Calculated properties

Task: estimate the DFT (r2SCAN) result for Bi2Ca3O2Sr2 (space group P-4m2).
Answer: CBM effective mass 0.21 m₀

Task: estimate the DFT-LDA result for AlFO4SiSr (space group C2/c).
Answer: CBM effective mass 0.43 m₀

Task: estimate the r2SCAN+rVV10 result for Al6As3P2Sb (space group Pmm2) (remark: doubtful).
Answer: CBM effective mass 0.31 m₀

Q: What does DFT (PBEsol) give for Be3Cd3S2Se4 (space group P3m1)?
A: The CBM effective mass is 0.17 m₀.

Q: What does DFT (PBEsol) give for CsRbS (space group P42/mmc)?
A: The CBM effective mass is 0.34 m₀.

Task: estimate the DFT (PBEsol) result for Br5FrNa4 (space group Immm).
Answer: CBM effective mass 0.32 m₀

Q: What does DFT (PBEsol) give for TiSiO4 (space group Cmmm)?
A: The CBM effective mass is 0.82 m₀.

Q: What does DFT (r2SCAN) give for TiSi3C4 (space group R3m)?
A: The CBM effective mass is 0.84 m₀.